Ni<sub>5</sub>SbGe<sub>2</sub>S<sub>8</sub> (space group P1), closely spaced impurity pair
functional: r²SCAN
remark: doubtful: the cells may differ in a second way, such as a distortion that only some of them made, so their differences needn't come from the stated change
pair interaction energy E<sub>int</sub> (negative values indicate attraction): -1.091 eV

Cu10Sn5Te13I2 (space group Cm), middle pair
functional: GGA-PBEsol
pair interaction energy E<sub>int</sub> (negative values indicate attraction): -0.502 eV

Hg6Zn3TeS5Se3 (space group Cm), far pair
functional: r2SCAN+rVV10
remark: doubtful: the reference from which the result counts may be unsound
pair interaction energy E<sub>int</sub> (negative values indicate attraction): -0.162 eV

YZr<sub>5</sub>Ti<sub>6</sub>Ir<sub>6</sub> (space group Cm), pair in the middle configuration
functional: HSE
remark: doubtful: it includes the strain energy of another functional's geometry
pair interaction energy E<sub>int</sub> (negative values indicate attraction): 0.000 eV

Ni<sub>7</sub>AgB<sub>4</sub> (space group Amm2), two widely spaced dopants
functional: HSE12s
remark: doubtful: it includes the strain energy of another functional's geometry
pair interaction energy E<sub>int</sub> (negative values indicate attraction): -0.327 eV

Sr<sub>3</sub>Sn<sub>12</sub>P<sub>2</sub>Se<sub>13</sub> (space group P1), closely spaced impurity pair
functional: HSE
remark: doubtful: it includes the strain energy of another functional's geometry
pair interaction energy E<sub>int</sub> (negative values indicate attraction): -0.268 eV

Ga2Al5SiP2Sb6 (space group Cm), middle pair
functional: r²SCAN
remark: doubtful: the reference from which the result counts may be unsound
pair interaction energy E<sub>int</sub> (negative values indicate attraction): -0.098 eV

ReSi<sub>5</sub>N<sub>8</sub> (space group P1), closely spaced impurity pair
functional: WC
remark: doubtful: it includes the strain energy of another functional's geometry
pair interaction energy E<sub>int</sub> (negative values indicate attraction): -1.788 eV

Mn<sub>7</sub>FeAl<sub>8</sub> (space group Cmmm), pair in the middle configuration
functional: HSE12s
remark: doubtful: it includes the strain energy of another functional's geometry
pair interaction energy E<sub>int</sub> (negative values indicate attraction): 0.147 eV

Pd<sub>8</sub>PtTe<sub>6</sub> (space group Cm), closely spaced impurity pair
functional: r2SCAN+SOC
remark: doubtful: it includes the strain energy of another functional's geometry
pair interaction energy E<sub>int</sub> (negative values indicate attraction): 0.112 eV

Zn<sub>10</sub>S<sub>2</sub>TeSe<sub>7</sub> (space group C2), pair in the middle configuration
functional: HSE
remark: doubtful: the cell, or its vacuum, may be too small for this result
pair interaction energy E<sub>int</sub> (negative values indicate attraction): -0.021 eV

Cu<sub>5</sub>Si<sub>10</sub>Ge<sub>2</sub>P<sub>13</sub> (space group Cm), closely spaced impurity pair
functional: r2SCAN+D3(BJ)-ATM
pair interaction energy E<sub>int</sub> (negative values indicate attraction): -0.732 eV

Y<sub>3</sub>Sc<sub>2</sub>AlPN<sub>5</sub> (space group P1), two widely spaced dopants
functional: r2SCANh
remark: doubtful: it includes the strain energy of another functional's geometry
pair interaction energy E<sub>int</sub> (negative values indicate attraction): 0.364 eV

Ca<sub>4</sub>Y<sub>7</sub>PbO<sub>16</sub> (space group C2/m), two widely spaced dopants
functional: r²SCAN
pair interaction energy E<sub>int</sub> (negative values indicate attraction): -0.730 eV

Mn<sub>8</sub>Al<sub>7</sub>As (space group Cmmm), pair in the middle configuration
functional: HSE
remark: doubtful: it includes the strain energy of another functional's geometry
pair interaction energy E<sub>int</sub> (negative values indicate attraction): -0.005 eV

In<sub>2</sub>Al<sub>9</sub>GeAs<sub>2</sub>Sb<sub>10</sub> (space group Pm), closely spaced impurity pair
functional: HSE
remark: doubtful: it includes the strain energy of another functional's geometry
pair interaction energy E<sub>int</sub> (negative values indicate attraction): 0.034 eV

CdIn7Se8 (space group Pm), middle pair
functional: r2SCAN+D4
pair interaction energy E<sub>int</sub> (negative values indicate attraction): 0.129 eV

Ga<sub>6</sub>Al<sub>3</sub>As<sub>5</sub>TeSb<sub>3</sub> (space group Cm), closely spaced impurity pair
functional: DFT-LDA
remark: doubtful: it includes the strain energy of another functional's geometry
pair interaction energy E<sub>int</sub> (negative values indicate attraction): 0.214 eV

Zr<sub>13</sub>V<sub>2</sub>Ni<sub>12</sub>Al<sub>3</sub> (space group P1), closely spaced impurity pair
functional: HISS
remark: doubtful: it includes the strain energy of another functional's geometry
pair interaction energy E<sub>int</sub> (negative values indicate attraction): 0.850 eV

Mg<sub>7</sub>PdC<sub>4</sub> (space group Fd-3m), two widely spaced dopants
functional: r²SCAN
remark: doubtful
pair interaction energy E<sub>int</sub> (negative values indicate attraction): -1.028 eV

In<sub>9</sub>Ga<sub>3</sub>SbSe<sub>11</sub> (space group Cm), closely spaced impurity pair
functional: r2SCAN+D4
remark: doubtful: the reference from which the result counts may be unsound
pair interaction energy E<sub>int</sub> (negative values indicate attraction): -0.296 eV

Ba<sub>6</sub>Cu<sub>3</sub>Al<sub>2</sub>Ga<sub>19</sub> (space group C2), pair in the middle configuration
functional: rev-vdW-DF2
remark: doubtful: it includes the strain energy of another functional's geometry
pair interaction energy E<sub>int</sub> (negative values indicate attraction): 0.031 eV

Au<sub>16</sub>Al<sub>7</sub>Ge (space group Fmmm), closely spaced impurity pair
functional: r²SCAN
remark: doubtful: the cells may differ in a second way, such as a distortion that only some of them made, so their differences needn't come from the stated change
pair interaction energy E<sub>int</sub> (negative values indicate attraction): -0.127 eV

Ga6Al9As2P10Sb3 (space group C2), close pair
functional: GGA-PBEsol
remark: doubtful: the reference from which the result counts may be unsound
pair interaction energy E<sub>int</sub> (negative values indicate attraction): 0.050 eV